{"compound": "B2 KH", "system": "+2.4% biaxial strain in the (001) plane", "method": "optPBE-vdW", "lowest zone-center optical phonon frequency (negative if imaginary) [cm⁻¹]": 353.1}
{"compound": "HgCu2SiSeS2Te", "space_group": "Cm", "method": "r²SCAN", "lowest zone-center optical phonon frequency (negative if imaginary) [cm⁻¹]": 21.40}
{"compound": "Ga4NAs3", "space_group": "Pmm2", "system": "on the lattice of Ga4NP3", "method": "r²SCAN", "lowest zone-center optical phonon frequency (negative if imaginary) [cm⁻¹]": 63.61}
{"compound": "ordered ZnS0.6Te0.4", "space_group": "C2", "system": "-3% uniaxial strain along [010]", "method": "HSE06", "lowest zone-center optical phonon frequency (negative if imaginary) [cm⁻¹]": 75.03}
{"compound": "Ti4As5", "space_group": "I4/m", "method": "PET-OMat-S (machine-learned potential)", "lowest zone-center optical phonon frequency (negative if imaginary) [cm⁻¹]": 98.50}
{"compound": "NaLiAu2F8", "space_group": "C2/m", "method": "PBE0", "lowest zone-center optical phonon frequency (negative if imaginary) [cm⁻¹]": -77.00}
{"compound": "AgKF6", "space_group": "R-3m", "method": "r²SCAN", "lowest zone-center optical phonon frequency (negative if imaginary) [cm⁻¹]": -49.51, "one-third of the trace of the high-frequency dielectric tensor": 2.749, "static refractive index n(0) averaged over directions": 1.658}
{"compound": "delafossite CuLaO2", "space_group": "R-3m", "system": "+3% uniaxial strain along [11-20], other dimensions held", "method": "LDA", "lowest zone-center optical phonon frequency (negative if imaginary) [cm⁻¹]": 113.9}
{"compound": "InSrF6", "space_group": "Fm-3m", "system": "on the lattice of CaInF6", "method": "HSE06", "lowest zone-center optical phonon frequency (negative if imaginary) [cm⁻¹]": -69.32}
{"compound": "Ga4NAs2Sb", "space_group": "I-4", "method": "PET-MAD-S 1.6 (machine-learned potential)", "lowest zone-center optical phonon frequency (negative if imaginary) [cm⁻¹]": 78.10}
{"compound": "RbBTiO4", "space_group": "F-43m", "method": "PBEsol", "lowest zone-center optical phonon frequency (negative if imaginary) [cm⁻¹]": 59.51, "one-third of the trace of the high-frequency dielectric tensor": 3.259, "static refractive index n(0) averaged over directions": 1.805, "Δn (ne − no)": 0.000}
{"compound": "C54 TiGe2", "space_group": "Fddd", "method": "r²SCAN", "lowest zone-center optical phonon frequency (negative if imaginary) [cm⁻¹]": 96.71}